H2O impurity (one molecule, intact or as two OH) in amorphous 1:4:1 In-Ga-Zn oxide
functional: HSE06
remark: a learned potential made the glass; not checked against measurements, and a related check on crystals missed
standard deviation over sites beside voids of the energy as two hydroxyls less that as the whole molecule: 0.35 eV